## NbNiO4 (space group I4_1md)
r2SCAN+U results
remark: without LO-TO splitting
highest zone-center phonon: 814 cm⁻¹

## beta-BiCsS2, temp. 300 K
r2SCAN+rVV10 results
frequency below which heat is carried (50%): 22 cm-1
frequency below which heat is carried (90%): 164 cm-1